{"formula": "the reaction RuHCl3* + H* → RuCl3* + H2* on Al-terminated RuAl(100)", "xc": "optB88-vdW//rev-vdW-DF2", "remark": "this method puts whole depositions too far uphill; a bond is so stretched that an adsorbate may be little more than its pieces", "reaction energy with each species adsorbed separately [eV]": 1.15}
{"formula": "otherwise H-covered Si(001)-2×1, calculated in a cell of four dimers", "case": "reaction Cl* + H* → HCl(g) (recombinative desorption) at the two atoms of one dimer (Si-Cl and Si-H), 1.18 nm² simulation cell", "xc": "r²SCAN+rVV10", "remark": "not checked against measurements", "reaction energy to the separated products [eV]": 3.07}
{"formula": "reaction Hf(N(CH3)2)2(NH2)* → Hf(N(CH3)2)2* + NH2* on Hf/N-terminated HfN(100)", "xc": "r²SCAN+rVV10//rev-vdW-DF2", "remark": "this method puts whole depositions too far uphill; the program warned about an electronic state", "reaction energy with each species adsorbed separately [eV]": 0.33}
{"formula": "the reaction Zn(C2H5)(acac)* → Zn(C2H5)* + acac* on Rh(111)", "case": "acac: acetylacetonate", "xc": "RPBE//rev-vdW-DF2", "remark": "this method puts whole depositions too far uphill", "reaction energy with each species adsorbed separately [eV]": -0.28}
{"formula": "OH-terminated amorphous Al2O3 (7.2 OH nm⁻²)", "case": "reaction O-[C10H23Si]* + MoCl5 → O-MoCl4* + [C10H23Si]Cl at a full inhibitor layer of (dimethylamino)dimethyl(octyl)silane (bound by SiMe2(nOct)(NMe2) + H* → SiC10H23* + C2H7N; 2.7 per nm²), less one molecule per cell,, 1.11 nm² periodic slab model", "xc": "HSE06-D3(BJ)//r²SCAN+rVV10", "remark": "not checked against measurements; energies may be too low, as the slab itself rearranged; one patch of a glass that a learned potential made; the slab has a lower form", "reaction energy from the separated reactants to the adsorbed products [eV]": -1.23}
{"formula": "clean (111) surface of copper", "case": "reaction Ta(NMe2)5 → Ta(NMe2)4* + NMe2* (Ta(NMe2)5 = pentakis(dimethylamido)tantalum) at a full inhibitor layer of acetylacetone (enol) (bound by Hacac → C5H7O2* + ½ H2; 2.7 per nm²), less one molecule per cell,, 1.48 nm² periodic slab model", "xc": "r²SCAN+rVV10", "remark": "not checked against measurements; the inhibitors move aside, over an unknown barrier", "reaction energy from the separated reactants to the adsorbed products [eV]": 0.66}
{"formula": "reaction of adsorbed NH3 with adsorbed F to form adsorbed NH2 and adsorbed HF on the Al-terminated (001) surface of θ-phase CuAl2", "xc": "optB88-vdW//rev-vdW-DF2", "remark": "not checked against measurements", "reaction energy with each species adsorbed separately [eV]": 1.30}
{"formula": "clean (111) surface of platinum", "case": "reaction Hf(NMe2)4 → C8H23HfN4* + H* (by C-H scission; Hf(NMe2)4 = tetrakis(dimethylamido)hafnium) at a full inhibitor layer of bis(dimethylamino)dimethylsilane (bound by SiMe2(NMe2)2 → SiC6H17N2* + ½ H2; 1.2 per nm²), 1.67 nm² periodic slab model", "xc": "rev-vdW-DF2//r²SCAN+rVV10", "remark": "not checked against measurements; other bonds change too", "reaction energy from the separated reactants to the adsorbed products [eV]": -1.10}